Simulation summary

monoclinic Ag2La2O5 (C2/m) | DFT-PBEsol | formation energy from the elements: -2.02 eV per atom
hexagonal Ru5W (10-10) surface (P-62m), thickness t = 4.1 Å | DFT (r2SCAN) | surface formation energy: 3.25 J m⁻²